DFT results

According to r²SCAN, CrAl (space group Fd-3m) has an electron density of states mass of 4.7 m_e, an effective density of conduction states at 300 K of 2.5e+20 per cm³, a distance to the next conduction band of its spin of 1.05 eV, a hole mass of 0.81 m_e, a hole density of states mass of 7.2 m_e and an effective density of valence states at 300 K of 4.9e+20 per cm³.
At the r²SCAN level, the barium zirconium tin oxide Ba2ZrSnO6 (space group Fm-3m) shows an elastic constant (C11) of 301 GPa, an elastic constant (C12) of 92.8 GPa and an elastic constant (C44) of 96.3 GPa.
At the r²SCAN level, AgAu2In3SrY2 (space group Amm2) shows a unscreened plasma energy of free electrons of 3.69 eV, a least unscreened plasma energy over polarisations of 2.60 eV, a lowest plasmon of 11.98 eV, a plasmonic quality −ε1/ε2 at 633 nm of 0.32, a sunlight absorbed by an opaque piece of 39 % and a daylight through a 10 nm film of 27 %.
At the r²SCAN level, the niobium ruthenium gallium boride Nb2Ru5GaB2 (space group P4/mbm) shows a volume of 12.8 Å³/atom.
According to HSE06, the potassium scandium protactinium sulfide K2Sc2PaS6 (space group C2/m) has a calculated band gap of 1.63 eV.
According to r²SCAN+U, the silver manganese oxide AgMn7O12 (space group Im-3) has a bulk modulus of 204 GPa.
According to r²SCAN, the Mg-Ti-Rh-Zn compound MgTiRhZn (space group P4mm) has a unscreened plasma energy of free electrons of 3.51 eV, a least unscreened plasma energy over polarisations of 3.08 eV, a lowest plasmon of 11.68 eV, a sunlight absorbed by an opaque piece of 46 %, a daylight through a 10 nm film of 21 % and a width of hyperbolic range of 0.00 eV.
At the r²SCAN level, the Ru-Pt compound Ru2Pt (space group P-3m1) shows an interband ε2 (0.5 eV) of 132, an interband ε2 (0.75 eV) of 101, an interband ε2 (1 eV) of 82, an interband ε2 (1.25 eV) of 66, an interband ε2 (1.5 eV) of 72 and an interband ε2 (2 eV) of 37.
According to r²SCAN+rVV10, the potassium tin sulfide KSnS4 (space group P2_1/c) has an electron density of states mass of 2.4 m_e, an effective density of conduction states at 300 K of 9.5e+19 per cm³, a distance to the next conduction band of 0.00 eV, a hole mass of 1.4 m_e, a hole density of states mass of 1.4 m_e and an effective density of valence states at 300 K of 4.2e+19 per cm³.
According to r²SCAN+rVV10, the calcium plutonium bromide CaPu2Br6 (space group C2/m) has a mean Bader basin volume (Ca) of 13.8 Å³, a mean Bader basin volume (Pu) of 24.6 Å³ and a mean Bader basin volume (Br) of 37.4 Å³.
According to r²SCAN, the Cr-Co-Ni-Rh compound CrCoNiRh (space group Pmmm) has an elastic constant (C44) of 162 GPa, an elastic constant (C55) of 153 GPa and an elastic constant (C66) of 142 GPa.
At the r²SCAN level, the Ti-V-W compound TiVW2 (space group F-43m) shows a volume of 15.5 Å³/atom.